Simulation summary

| Compound | Symmetry | Theory | Remark | Energy of formation [eV per atom] |
|---|---|---|---|---|
| TiNi2Si2 | I4/mmm, No. 139 | MACE-MPA-0 (machine-learned potential) | - | -0.67 |
| Nb4Ta3TiSi4 | C2/m, No. 12 | OFR2 | doubtful: it includes the strain energy of another functional's geometry | -0.49 |
| VB4 | Immm | RPA@r2SCAN | - | -0.26 |
| KNa2P | Pmmn | PET-OMat-S (machine-learned potential) | - | -0.30 |
| Y3Ni2O6 | I4/mmm, No. 139 | HSE06 | doubtful: it includes the strain energy of another functional's geometry | -2.72 |
| ZrRhAu2 | P4/mmm, No. 123 | BEEF-vdW | - | -0.41 |
| CuHg2InSe4 | I-4, No. 82 | SevenNet-l3i5 (machine-learned potential) | - | -0.34 |
| CoCuAl | I4mm | LDA | doubtful: it includes the strain energy of another functional's geometry | -0.25 |
| Sc2Co4BCSi2 | Amm2, No. 38 | LDA | - | -0.72 |
| Hf5Ag | P4/mmm, No. 123 | r²SCAN | - | 0.00 |
| Ca4PBiBr2 | P2/m, No. 10 | LDA | doubtful: it includes the strain energy of another functional's geometry | -1.54 |
| NaAgTl2S2Se2 | C2, No. 5 | PBEsol | - | -0.34 |
| Y3LuZn2In2 | P-4m2, No. 115 | PBEsol | - | -0.44 |
| SrHfSe3 | P-1, No. 2 | optPBE-vdW | - | -1.61 |
| ScPd2Zn3 | P4mm, No. 99 | MACE-MPA-0 (machine-learned potential) | - | -0.52 |
| Hf2PdAu | Fm-3m, No. 225 | HSE06 | - | -0.53 |
| Ta2MoPd | Fm-3m, No. 225 | RPA@r2SCAN | - | -0.11 |
| Mg2Al2S2Se3 | P-3m1, No. 164 | PET-OMat-S+D3(BJ) (machine-learned potential) | - | -1.17 |
| SrCaCu2Si2 | P4mm, No. 99 | r²SCAN | - | -0.38 |
| Al3GaN2As2 | Cmm2, No. 35 | HSE06 | - | -0.53 |
| Ta4WV | P4/mmm, No. 123 | HSE06 | - | -0.04 |
| NaAgAl2S2Te2 | C2, No. 5 | PET-OMAD-S (machine-learned potential) | - | -0.69 |
| Sn5GeSe6 | C2/m, No. 12 | HSE06 | doubtful: it includes the strain energy of another functional's geometry | -0.34 |
| SiSbH | P3m1, No. 156 | SevenNet-0+D3(BJ) (machine-learned potential) | - | 0.14 |
| ZrMo3B4 | Pmm2 | r²SCAN | - | -0.60 |
| Mg2Zr3O8 | C2/m, No. 12 | r2SCAN+D3(BJ)-ATM | doubtful: it includes the strain energy of another functional's geometry | -3.35 |
| KLiTe | P4/nmm | LDA | - | -1.11 |
| TiRhGe | P63/mmc, No. 194 | r²SCAN | - | -0.78 |
| ScAlF6 | Fm-3m | RPA@r2SCAN | - | -4.01 |
| ZrTiVS6 | P3m1 | rVV10 | - | -1.33 |
| Ti3Zn2Ga | P4/mmm, No. 123 | optB88-vdW | - | -0.30 |
| NbNi2 | Fd-3m, No. 227 | r2SCAN+rVV10 | - | -0.17 |